compound & symmetry & system & method & result \\
\hline
α-oxygen & - & ε_[010] = +1%, uniaxial & HISS & computed E_gap 5.56 eV \\
C₄H₄N₈ & P2₁/c & at 1 GPa & r2SCAN+D3(BJ) & computed min. direct gap 2.497 eV \\
ZnN6 & C2 & +2.4% biaxial strain in the (010) plane & HSE & computed min. direct gap 5.090 eV; hole eff. mass (directional harmonic avg.) 1.945 mₑ; strain energy 0.901 meV/atom; average in-plane stress (tensile positive) 0.643 GPa \\
YCrNi₆ & P4/mmm & - & PET-OMat-S (machine-learned potential) & lowest zone-centre optic mode frequency (negative when imaginary) 99.26 cm-1 \\
MnCu₂Zn & P4/mmm & -1% (001) biaxial strain & GGA-PBEsol & out-of-plane strain normal to (001) 1.524 % \\
Ag₉Au & P4/m & - & SevenNet-0 (machine-learned potential) & elastic constant C44 19.58 GPa; Poisson's ratio (Hill) 0.424; longitudinal sound speed in the polycrystalline material 3.270 km/s; polycrystalline shear wave velocity 1.186 km/s; θD from the mean sound velocity 152.7 K \\
TaMn₂AlB₄ & Pmmm & - & PBEsol+DMFT & largest paramagnetic-state d-shell local moment at long times 1.213 μB; largest instantaneous d-electron local moment 2.240 μB; mass enhancement factor 2.805 \\
BeZnPb₂As₄ & I4̄2m & - & PBEsol+D3 & average volume per atom 24.0 Å^3/atom \\
ScCuS₂O₈ & C2/m & - & GGA-PBEsol & enthalpy of formation -1.82 eV per atom \\
Mn₄FeNi₃ & Pmmm & - & GGA-PBEsol & enthalpy of formation 0.08 eV per atom \\
Ti₄RuFe₃ & I4/mmm & at 2 GPa & GGA-PBEsol & computed E_gap 0.00 eV \\
MgMoF6 & Fm-3m & - & MACE-MPA-0 (machine-learned potential) & longitudinal sound speed in the polycrystalline material 5.962 km/s; polycrystalline shear wave velocity 3.109 km/s; θD from the mean sound velocity 408.8 K \\